Formula & Case & Method & Remark & Result \\
\hline
the aqueous cleavage of the Hf-O bond of Hf(OH)3-OHf(OH)3 (a cluster model of HfO2) by HF with H3O⁺ & 3 further explicit waters, etchant at 1 mol/L, its parts already together, a path on which the metal first binds the new group & ωB97M-V/SMD//B3LYP-D4 & this method missed its lab check; includes the metal's uptake of water; the metal may hold too few waters; forms with a further bridge, which can be much lower, were left out & Gibbs energy of the reactant complex relative to the separated reactants (25 °C) -167.6 kJ/mol; Gibbs energy of the first transition state relative to the separated reactants (Hf-F forms, 25 °C) -124.3 kJ/mol; Gibbs energy of the intermediate relative to the separated reactants (with the bond whole and a new group other than water on the metal, 25 °C) -206.0 kJ/mol; Gibbs energy of the second transition state relative to the separated reactants (Hf-O breaks, 25 °C) -138.5 kJ/mol; Gibbs energy of the product complex relative to the separated reactants (25 °C) -186.8 kJ/mol \\
aqueous reaction of water with the SiO2 model cluster SiF3-OSiH3 that breaks the Si–O bond & associative route in pure H₂O, 3 explicit waters in addition to the reactants & ωB97M-V/C-PCM//B3LYP-D4 & this method missed its lab check & Gibbs energy of the reactant complex relative to the separated reactants (25 °C) 22.3 kJ/mol; Gibbs energy of the first transition state relative to the separated reactants (Si-O forms, 25 °C) 32.2 kJ/mol; Gibbs energy of the first intermediate relative to the separated reactants (adduct, 25 °C) 19.5 kJ/mol; Gibbs energy of the second intermediate relative to the separated reactants (adduct, 25 °C) 18.6 kJ/mol; Gibbs energy of the third transition state relative to the separated reactants (Si-O breaks and H transfer, 25 °C) 34.5 kJ/mol; Gibbs energy of the product complex relative to the separated reactants (25 °C) 27.9 kJ/mol \\
Ge-H cleavage reaction between F⁻(aq) and the GeH(SiH3)2-H cluster model of SiGe & with 3 extra water molecules treated explicitly, 1 mol L⁻¹ etchant, direct pathway involving no adduct & r²SCAN-D4/SMD//B3LYP-D4 & this method missed its lab check & Gibbs energy of the reactant complex relative to the separated reactants (25 °C) 35.6 kJ/mol; Gibbs energy of the transition state relative to the separated reactants (Ge-O forms, Ge-H breaks and H transfer, 25 °C) 179.8 kJ/mol; Gibbs energy of the product complex relative to the separated reactants (25 °C) 54.9 kJ/mol \\
the aqueous cleavage of the B-N bond of B(OH)2-NHB(NH2)2 (a cluster model of boron nitride) by HF2⁻ & 3 further explicit waters, etchant at 1 mol/L, associative path & PBE0-D3(BJ)/SMD//B3LYP-D4 & this method missed its lab check & Gibbs energy of the reactant complex relative to the separated reactants (25 °C) 25.9 kJ/mol; Gibbs energy of the first transition state relative to the separated reactants (B-F forms, 25 °C) 63.2 kJ/mol; Gibbs energy of the first intermediate relative to the separated reactants (adduct, 25 °C) 37.1 kJ/mol; Gibbs energy of the second transition state relative to the separated reactants (2 H transfers, 25 °C) 53.2 kJ/mol; Gibbs energy of the second intermediate relative to the separated reactants (adduct, 25 °C) 11.3 kJ/mol; Gibbs energy of the third transition state relative to the separated reactants (B-N breaks, 25 °C) 30.1 kJ/mol \\
attack of water on Si(OH)3-OHf(OH)3 (a cluster representing hafnium silicate) that breaks the Si–O bond in aqueous solution & associative route in pure H₂O, 3 explicit waters in addition to the reactants & ωB97M-V/C-PCM//B3LYP-D4 & this method missed its lab check; includes the metal's uptake of water; the metal may hold too few waters; forms with a further bridge, which can be much lower, were left out & Gibbs energy of the reactant complex relative to the separated reactants (25 °C) -78.8 kJ/mol; Gibbs energy of the first transition state relative to the separated reactants (Si-O forms and H transfer, 25 °C) 1.2 kJ/mol; Gibbs energy of the intermediate relative to the separated reactants (adduct, 25 °C) -19.2 kJ/mol; Gibbs energy of the second transition state relative to the separated reactants (Si-O breaks, 25 °C) -7.9 kJ/mol; Gibbs energy of the product complex relative to the separated reactants (25 °C) -39.1 kJ/mol \\
the aqueous oxidation of the Si-Ge bond of Si(OSiH3)2(GeH3)-GeH3 (a cluster model of SiGe under its native oxide) by peracetic acid & 3 further explicit waters, etchant at 1 mol/L, multistep oxidation & r²SCAN-D4/SMD//B3LYP-D4 & this method missed its lab check & Gibbs energy of the reactant complex relative to the separated reactants (25 °C) 24.2 kJ/mol; Gibbs energy of the intermediate relative to the separated reactants (adduct, 25 °C) 54.1 kJ/mol; Gibbs energy of the second transition state relative to the separated reactants (Ge-O forms, Si-Ge breaks, O-O breaks and 2 H transfers, 25 °C) 44.0 kJ/mol; Gibbs energy of the product complex relative to the separated reactants (25 °C) -440.5 kJ/mol \\
aqueous cleavage of the Hf-O bond of Hf(OH)3-OAl(OH)2(H2O) (a cluster model of doped or mixed HfO2) by F⁻ & 3 additional explicit waters, etchant concentration 1 mol/L, via initial coordination of the entering group to the metal & ωB97M-V/C-PCM//B3LYP-D4 & this method missed its lab check; includes the metal's uptake of water; the metal may hold too few waters; forms with a further bridge, which can be much lower, were left out & Gibbs energy of the reactant complex relative to the separated reactants (25 °C) -108.5 kJ/mol; Gibbs energy of the first transition state relative to the separated reactants (Hf-F forms, 25 °C) -66.7 kJ/mol; Gibbs energy of the intermediate relative to the separated reactants (with the bond whole and a new group other than water on the metal, 25 °C) -143.4 kJ/mol; Gibbs energy of the second transition state relative to the separated reactants (Hf-O breaks, 25 °C) -71.8 kJ/mol; Gibbs energy of the product complex relative to the separated reactants (25 °C) -129.0 kJ/mol \\
aqueous reaction of water with the InN model cluster In(OH)2(H2O)-NHIn(OH)2(H2O) that breaks the In–N bond & pure-water hydrolysis, 3 explicit water molecules added & r²SCAN-D4/SMD//B3LYP-D4 & this method missed its lab check; includes the metal's uptake of water; the metal may hold too few waters; forms with a further bridge, which can be much lower, were left out & Gibbs energy of the reactant complex relative to the separated reactants (25 °C) -45.3 kJ/mol; Gibbs energy of the transition state relative to the separated reactants (In-N breaks, 25 °C) 14.4 kJ/mol; Gibbs energy of the product complex relative to the separated reactants (25 °C) -40.5 kJ/mol \\
aqueous oxidation of the Si-H bond of Si(AsH2)(SiH3)(OH)-H (a cluster model of silicon with arsenic) by HO2⁻ & microsolvated by 3 additional H2O, c(etchant) = 1 mol/L, oxidation in multiple steps & r²SCAN-D4/SMD//B3LYP-D4 & this method missed its lab check & Gibbs energy of the reactant complex relative to the separated reactants (25 °C) -17.8 kJ/mol; Gibbs energy of the first transition state relative to the separated reactants (Si-O forms, 25 °C) 15.6 kJ/mol; Gibbs energy of the intermediate relative to the separated reactants (adduct, 25 °C) -12.6 kJ/mol; Gibbs energy of the second transition state relative to the separated reactants (H-O forms, Si-H breaks and O-O breaks, 25 °C) 13.4 kJ/mol; Gibbs energy of the product complex relative to the separated reactants (25 °C) -452.8 kJ/mol \\
the aqueous cleavage of the Sn-O bond of Sn(CH3)(OH)2-OSn(OH)2CH3 (a cluster model of a tin-oxo resist) by H2PO4⁻ & 3 further explicit waters, etchant at 1 mol/L, a path on which the metal first binds the new group & LC-ωPBE-D3(BJ)/SMD//B3LYP-D4 & this method missed its lab check; includes the metal's uptake of water; the metal may hold too few waters; forms with a further bridge, which can be much lower, were left out & Gibbs energy of the reactant complex relative to the separated reactants (25 °C) -18.1 kJ/mol; Gibbs energy of the first intermediate relative to the separated reactants (with the bond whole and a new group other than water on the metal, 25 °C) -46.0 kJ/mol; Gibbs energy of the second intermediate relative to the separated reactants (with the bond whole and a new group other than water on the metal, 25 °C) -28.0 kJ/mol; Gibbs energy of the third transition state relative to the separated reactants (Sn-O breaks, 25 °C) -9.1 kJ/mol; Gibbs energy of the product complex relative to the separated reactants (25 °C) -14.6 kJ/mol \\
Si–O bond cleavage in SiF3-OSi(OH)3 (a cluster model of SiO2) by H3PO4 together with H3O⁺ in aqueous solution & explicit solvation by 3 extra waters, 1 molar etchant in preassociated form, associative channel & r²SCAN-D4/SMD//B3LYP-D4 & this method missed its lab check & Gibbs energy of the reactant complex relative to the separated reactants (25 °C) 15.3 kJ/mol; Gibbs energy of the first intermediate relative to the separated reactants (adduct, 25 °C) 12.9 kJ/mol; Gibbs energy of the second intermediate relative to the separated reactants (adduct, 25 °C) 37.9 kJ/mol; Gibbs energy of the third intermediate relative to the separated reactants (adduct, 25 °C) 40.6 kJ/mol; Gibbs energy of the fourth transition state relative to the separated reactants (Si-O breaks, 25 °C) 45.7 kJ/mol; Gibbs energy of the product complex relative to the separated reactants (25 °C) 19.6 kJ/mol \\
hydrolytic cleavage by liquid water of the Si–O bond in Si(NH2)3-OSiH3 (a molecular model of SiO_xN_y) & associative route in pure H₂O, 3 explicit waters in addition to the reactants & r²SCAN-D4/SMD//B3LYP-D4 & this method missed its lab check & Gibbs energy of the reactant complex relative to the separated reactants (25 °C) 5.9 kJ/mol; Gibbs energy of the first transition state relative to the separated reactants (Si-O forms and H transfer, 25 °C) 56.0 kJ/mol; Gibbs energy of the first intermediate relative to the separated reactants (adduct, 25 °C) 56.4 kJ/mol; Gibbs energy of the second intermediate relative to the separated reactants (adduct, 25 °C) -19.0 kJ/mol; Gibbs energy of the third transition state relative to the separated reactants (H transfer, 25 °C) -4.0 kJ/mol; Gibbs energy of the third intermediate relative to the separated reactants (adduct, 25 °C) -19.7 kJ/mol \\
OH⁻ attack on Zn(OH)(H2O)2–OIn(OH)2(H2O) with Zn–O bond rupture in water (molecular model of indium, gallium, zinc or tin oxides such as IGZO or ITO) & 1 M etchant, +3 explicit H2O, hydrolytic cleavage & PBE0-D3(BJ)/SMD//B3LYP-D4 & this method missed its lab check; includes the metal's uptake of water; the metal may hold too few waters; forms with a further bridge, which can be much lower, were left out & Gibbs energy of the reactant complex relative to the separated reactants (25 °C) -34.2 kJ/mol; Gibbs energy of the transition state relative to the separated reactants (Zn-O breaks, 25 °C) 11.1 kJ/mol; Gibbs energy of the product complex relative to the separated reactants (25 °C) -20.1 kJ/mol \\
Si–C bond cleavage by HF in the low-k organosilicate cluster model Si(OSiH3)3-CH3 in aqueous solution & with 3 extra water molecules treated explicitly, 1 mol L⁻¹ etchant, direct pathway involving no adduct & DLPNO-CCSD(T)/CBS//B3LYP-D4 plus ωB97M-V/SMD solvation & this method missed its lab check & Gibbs energy of the reactant complex relative to the separated reactants (25 °C) 34.7 kJ/mol; Gibbs energy of the transition state relative to the separated reactants (Si-F forms, Si-C breaks and 4 H transfers, 25 °C) 187.1 kJ/mol; Gibbs energy of the product complex relative to the separated reactants (25 °C) -72.5 kJ/mol \\
the aqueous cleavage of the Si-C bond of SiF3-CH(SiH3)2 (a cluster model of SiC or SiCO) by F⁻ & 3 further explicit waters, etchant at 1 mol/L, associative path & r²SCAN-D4/SMD//B3LYP-D4 & this method missed its lab check & Gibbs energy of the reactant complex relative to the separated reactants (25 °C) 31.7 kJ/mol; Gibbs energy of the first transition state relative to the separated reactants (Si-F forms and Si-O forms, 25 °C) 78.0 kJ/mol; Gibbs energy of the intermediate relative to the separated reactants (adduct, 25 °C) -2.8 kJ/mol; Gibbs energy of the second transition state relative to the separated reactants (Si-C breaks and H transfer, 25 °C) 85.3 kJ/mol; Gibbs energy of the product complex relative to the separated reactants (25 °C) -100.6 kJ/mol \\
the aqueous oxidation of the Si-Si bond of Si(SiH3)(OH)2-SiH3 (a cluster model of silicon) by H2O2 & 3 further explicit waters, etchant at 1 mol/L, multistep oxidation & PBE0-D3(BJ)/SMD//B3LYP-D4 & this method missed its lab check & Gibbs energy of the reactant complex relative to the separated reactants (25 °C) 16.3 kJ/mol; Gibbs energy of the first intermediate relative to the separated reactants (adduct, 25 °C) 70.7 kJ/mol; Gibbs energy of the second transition state relative to the separated reactants (H transfer, 25 °C) 78.3 kJ/mol; Gibbs energy of the second intermediate relative to the separated reactants (adduct, 25 °C) 50.4 kJ/mol; Gibbs energy of the third transition state relative to the separated reactants (Si-O forms, Si-Si breaks, O-O breaks and 3 H transfers, 25 °C) 76.0 kJ/mol; Gibbs energy of the product complex relative to the separated reactants (25 °C) -512.7 kJ/mol \\
oxidation of the Si–Si bond in the silicon cluster model SiH2(SiH3)-SiH3 by HO2⁻ in aqueous solution & microsolvated by 3 additional H2O, c(etchant) = 1 mol/L, oxidation in multiple steps & DLPNO-CCSD(T)/CBS//B3LYP-D4 plus ωB97M-V/SMD solvation & this method missed its lab check & Gibbs energy of the reactant complex relative to the separated reactants (25 °C) 30.3 kJ/mol; Gibbs energy of the first transition state relative to the separated reactants (Si-O forms, 25 °C) 32.4 kJ/mol; Gibbs energy of the intermediate relative to the separated reactants (with the bond whole, 25 °C) 22.7 kJ/mol; Gibbs energy of the second transition state relative to the separated reactants (Si-O forms, Si-Si breaks and O-O breaks, 25 °C) 41.6 kJ/mol; Gibbs energy of the product complex relative to the separated reactants (25 °C) -500.1 kJ/mol \\
cleavage of the Al–O bond by HBr in water for the Al(OH)2(H2O)-OAl(OH)2(H2O) cluster model of Al2O3 & microsolvated by 3 additional H2O, c(preassociated etchant) = 1 mol/L, direct path without an adduct & ωB97M-V/SMD//B3LYP-D4 & this method missed its lab check; includes the metal's uptake of water; the metal may hold too few waters; forms with a further bridge, which can be much lower, were left out & Gibbs energy of the reactant complex relative to the separated reactants (25 °C) -36.0 kJ/mol; Gibbs energy of the transition state relative to the separated reactants (Al-Br forms and Al-O breaks, 25 °C) 13.6 kJ/mol; Gibbs energy of the product complex relative to the separated reactants (25 °C) 3.2 kJ/mol \\
aqueous cleavage of the Si-Cl bond of Si(OSiH3)3-Cl (a cluster model of SiO2 with leftover Cl) by acid hydrolysis with H3O⁺ & associative pathway, 3 additional explicit waters, etchant concentration 1 mol/L & PBE0-D3(BJ)/SMD//B3LYP-D4 & this method missed its lab check; probably too high, as the hydronium must stay beside the bond & Gibbs energy of the reactant complex relative to the separated reactants (25 °C) 40.2 kJ/mol; Gibbs energy of the first transition state relative to the separated reactants (Si-O forms, 25 °C) 82.5 kJ/mol; Gibbs energy of the intermediate relative to the separated reactants (adduct, 25 °C) 76.5 kJ/mol; Gibbs energy of the second transition state relative to the separated reactants (Si-Cl breaks and H transfer, 25 °C) 82.0 kJ/mol; Gibbs energy of the product complex relative to the separated reactants (25 °C) 38.2 kJ/mol \\
cleavage of the Hf-O bond in Hf(OH)3-OSi(OH)3 (a model cluster for Hf silicate) by aqueous HCl & with 3 extra waters treated explicitly, 1 mol L⁻¹ preassembled etchant, metal first coordinates the incoming group & PBE0-D3(BJ)/SMD//B3LYP-D4 & this method missed its lab check; includes the metal's uptake of water; the metal may hold too few waters; forms with a further bridge, which can be much lower, were left out & Gibbs energy of the reactant complex relative to the separated reactants (25 °C) -74.0 kJ/mol; Gibbs energy of the first transition state relative to the separated reactants (Hf-Cl forms, 25 °C) -33.0 kJ/mol; Gibbs energy of the first intermediate relative to the separated reactants (with the bond whole and a new group other than water on the metal, 25 °C) -63.6 kJ/mol; Gibbs energy of the second transition state relative to the separated reactants (2 H transfers, 25 °C) -24.3 kJ/mol; Gibbs energy of the second intermediate relative to the separated reactants (with the bond whole and a new group other than water on the metal, 25 °C) -28.4 kJ/mol; Gibbs energy of the product complex relative to the separated reactants (25 °C) -42.4 kJ/mol \\
cleavage of the Si–C bond in Si(OH)3-CH2SiH3 (model cluster for SiC or SiCO) by aqueous OH⁻ & no further explicit waters, etchant at 1 mol/L, associative path & PBE0-D3(BJ)/SMD//B3LYP-D4 & this method missed its lab check; with so few waters the separated reactants lie too high, so the etchant seems too reactive & Gibbs energy of the reactant complex relative to the separated reactants (25 °C) -50.5 kJ/mol; Gibbs energy of the first transition state relative to the separated reactants (Si-O forms, 25 °C) 12.7 kJ/mol; Gibbs energy of the intermediate relative to the separated reactants (adduct, 25 °C) -15.3 kJ/mol; Gibbs energy of the second transition state relative to the separated reactants (Si-C breaks and H transfer, 25 °C) 35.4 kJ/mol; Gibbs energy of the product complex relative to the separated reactants (25 °C) -112.9 kJ/mol \\
aqueous cleavage of the B-N bond of B(OH)2-NHBH2 (a cluster model of boron nitride) by HF & associative pathway, 3 additional explicit waters, etchant concentration 1 mol/L & r²SCAN-D4/SMD//B3LYP-D4 & this method missed its lab check & Gibbs energy of the reactant complex relative to the separated reactants (25 °C) 19.8 kJ/mol; Gibbs energy of the first transition state relative to the separated reactants (B-F forms and H transfer, 25 °C) 51.9 kJ/mol; Gibbs energy of the first intermediate relative to the separated reactants (adduct, 25 °C) 31.5 kJ/mol; Gibbs energy of the second transition state relative to the separated reactants (H transfer, 25 °C) 57.2 kJ/mol; Gibbs energy of the second intermediate relative to the separated reactants (adduct, 25 °C) 42.9 kJ/mol; Gibbs energy of the product complex relative to the separated reactants (25 °C) -17.5 kJ/mol \\
aqueous cleavage of the Zn-O bond of Zn(OH)(H2O)2-OSn(OH)3 (a cluster model of an oxide of In, Ga, Zn or Sn, such as IGZO or ITO) by oxalic acid & 3 additional explicit waters, etchant concentration 1 mol/L, via initial coordination of the entering group to the metal & ωB97M-V/C-PCM//B3LYP-D4 & this method missed its lab check; includes the metal's uptake of water; the metal may hold too few waters; forms with a further bridge, which can be much lower, were left out & Gibbs energy of the reactant complex relative to the separated reactants (25 °C) -103.2 kJ/mol; Gibbs energy of the first transition state relative to the separated reactants (Zn-O forms, 25 °C) -97.6 kJ/mol; Gibbs energy of the first intermediate relative to the separated reactants (with the bond whole and a new group other than water on the metal, 25 °C) -141.8 kJ/mol; Gibbs energy of the second intermediate relative to the separated reactants (with the bond whole and a new group other than water on the metal, 25 °C) -129.5 kJ/mol; Gibbs energy of the third transition state relative to the separated reactants (Zn-O breaks, 25 °C) -116.7 kJ/mol; Gibbs energy of the product complex relative to the separated reactants (25 °C) -113.5 kJ/mol \\
wet-etch reaction in which HF2⁻(aq) breaks the Si-Si bond of silicon native oxide modeled as a SiH(OSiH3)2-SiH3 cluster & associative pathway, 3 additional explicit waters, etchant concentration 1 mol/L & ωB97M-V/SMD//B3LYP-D4 & this method missed its lab check & Gibbs energy of the reactant complex relative to the separated reactants (25 °C) 34.3 kJ/mol; Gibbs energy of the first intermediate relative to the separated reactants (adduct, 25 °C) 30.1 kJ/mol; Gibbs energy of the second intermediate relative to the separated reactants (with the bond broken and a new group on the center, 25 °C) 40.2 kJ/mol; Gibbs energy of the third transition state relative to the separated reactants (2 H transfers, 25 °C) 50.6 kJ/mol; Gibbs energy of the product complex relative to the separated reactants (25 °C) -127.5 kJ/mol \\
aqueous-phase hydrolytic cleavage of the Si–F bond of Si(OH)3-F with H3O⁺ as the acid & associative pathway, 3 additional explicit waters, etchant concentration 1 mol/L & ωB97M-V/SMD//B3LYP-D4 & this method missed its lab check; probably too high, as the hydronium must stay beside the bond & Gibbs energy of the reactant complex relative to the separated reactants (25 °C) 29.5 kJ/mol; Gibbs energy of the first transition state relative to the separated reactants (Si-O forms, 25 °C) 61.2 kJ/mol; Gibbs energy of the intermediate relative to the separated reactants (adduct, 25 °C) 60.0 kJ/mol; Gibbs energy of the second transition state relative to the separated reactants (Si-F breaks and 2 H transfers, 25 °C) 97.9 kJ/mol; Gibbs energy of the product complex relative to the separated reactants (25 °C) 63.0 kJ/mol \\
Si–N bond rupture upon HF attack on the silicon nitride model compound Si(NH2)F2-NH2 in aqueous media & associative pathway, 3 additional explicit waters, etchant concentration 1 mol/L & DLPNO-CCSD(T)/CBS//B3LYP-D4 plus ωB97M-V/SMD solvation & this method missed its lab check & Gibbs energy of the reactant complex relative to the separated reactants (25 °C) 30.7 kJ/mol; Gibbs energy of the first transition state relative to the separated reactants (Si-O forms and H transfer, 25 °C) 40.7 kJ/mol; Gibbs energy of the first intermediate relative to the separated reactants (adduct, 25 °C) 17.8 kJ/mol; Gibbs energy of the second transition state relative to the separated reactants (2 H transfers, 25 °C) 30.5 kJ/mol; Gibbs energy of the second intermediate relative to the separated reactants (adduct, 25 °C) -22.6 kJ/mol; Gibbs energy of the third transition state relative to the separated reactants (2 H transfers, 25 °C) -5.1 kJ/mol \\
the aqueous cleavage of the Si-Si bond of SiH3-SiH3 (a cluster model of silicon) by NH3 & 3 further explicit waters, etchant at 1 mol/L, direct path with no adduct & DLPNO-CCSD(T)/CBS//B3LYP-D4 plus ωB97M-V/SMD solvation & this method missed its lab check & Gibbs energy of the reactant complex relative to the separated reactants (25 °C) 30.6 kJ/mol; Gibbs energy of the intermediate relative to the separated reactants (with the bond broken and a new group on the center, 25 °C) 140.1 kJ/mol; Gibbs energy of the second transition state relative to the separated reactants (2 H transfers, 25 °C) 155.9 kJ/mol; Gibbs energy of the product complex relative to the separated reactants (25 °C) -35.6 kJ/mol \\
the aqueous cleavage of the B-O bond of [B(OH)3-OSiH3]⁻ (a cluster model of borosilicate glass) by HF2⁻ & 3 further explicit waters, etchant at 1 mol/L, dissociative path & LC-ωPBE-D3(BJ)/SMD//B3LYP-D4 & this method missed its lab check; continuum solvation is poor at so high a charge & Gibbs energy of the reactant complex relative to the separated reactants (25 °C) 21.7 kJ/mol; Gibbs energy of the first transition state relative to the separated reactants (B-O breaks and H transfer, 25 °C) 47.4 kJ/mol; Gibbs energy of the intermediate relative to the separated reactants (with the bond broken and nothing in its place, 25 °C) 6.0 kJ/mol; Gibbs energy of the second transition state relative to the separated reactants (B-F forms, 25 °C) 41.3 kJ/mol; Gibbs energy of the product complex relative to the separated reactants (25 °C) 10.4 kJ/mol \\
Ge–H bond cleavage in the germanium cluster model GeH(GeH3)2-H by HF2⁻ in aqueous solution & with 3 extra water molecules treated explicitly, 1 mol L⁻¹ etchant, direct pathway involving no adduct & ωB97M-V/C-PCM//B3LYP-D4 & this method missed its lab check & Gibbs energy of the reactant complex relative to the separated reactants (25 °C) 43.3 kJ/mol; Gibbs energy of the transition state relative to the separated reactants (Ge-F forms, Ge-H breaks and H transfer, 25 °C) 140.2 kJ/mol; Gibbs energy of the product complex relative to the separated reactants (25 °C) 21.9 kJ/mol \\
aqueous Si(OH)3-OSi(OH)3 + F⁻ reaction (Si–O cleavage, SiO2 cluster model) & 1 further explicit water, etchant at 1 mol/L, associative path & DLPNO-CCSD(T)/CBS//B3LYP-D4 plus ωB97M-V/SMD solvation & this method missed its lab check; with so few waters the separated reactants lie too high, so the etchant seems too reactive & Gibbs energy of the reactant complex relative to the separated reactants (25 °C) -36.3 kJ/mol; Gibbs energy of the first transition state relative to the separated reactants (Si-F forms, 25 °C) -9.3 kJ/mol; Gibbs energy of the intermediate relative to the separated reactants (adduct, 25 °C) -29.0 kJ/mol; Gibbs energy of the second transition state relative to the separated reactants (Si-O breaks, 25 °C) 7.6 kJ/mol; Gibbs energy of the product complex relative to the separated reactants (25 °C) -14.1 kJ/mol \\
aqueous-phase oxidation by peroxyacetic acid of the Si-Si bond in silicon modeled as a SiF3-SiH3 cluster & microsolvated by 3 additional H2O, c(etchant) = 1 mol/L, oxidation in multiple steps & ωB97M-V/SMD//B3LYP-D4 & this method missed its lab check & Gibbs energy of the reactant complex relative to the separated reactants (25 °C) 26.2 kJ/mol; Gibbs energy of the first transition state relative to the separated reactants (Si-O forms and H transfer, 25 °C) 35.8 kJ/mol; Gibbs energy of the intermediate relative to the separated reactants (adduct, 25 °C) 27.0 kJ/mol; Gibbs energy of the second transition state relative to the separated reactants (Si-O forms, Si-Si breaks, O-O breaks and H transfer, 25 °C) 52.5 kJ/mol; Gibbs energy of the product complex relative to the separated reactants (25 °C) -524.9 kJ/mol \\
aqueous-phase Si–C bond cleavage by H2O in a Si(OSiH3)(OH)2-CH3 cluster model of low-k organosilicate glass & associative route in pure H₂O, 3 explicit waters in addition to the reactants & DLPNO-CCSD(T)/CBS//B3LYP-D4 plus ωB97M-V/SMD solvation & this method missed its lab check & Gibbs energy of the reactant complex relative to the separated reactants (25 °C) 16.4 kJ/mol; Gibbs energy of the first intermediate relative to the separated reactants (adduct, 25 °C) 115.7 kJ/mol; Gibbs energy of the second transition state relative to the separated reactants (2 H transfers, 25 °C) 119.4 kJ/mol; Gibbs energy of the second intermediate relative to the separated reactants (adduct, 25 °C) 63.3 kJ/mol; Gibbs energy of the third transition state relative to the separated reactants (Si-C breaks and 2 H transfers, 25 °C) 211.1 kJ/mol; Gibbs energy of the product complex relative to the separated reactants (25 °C) -76.8 kJ/mol \\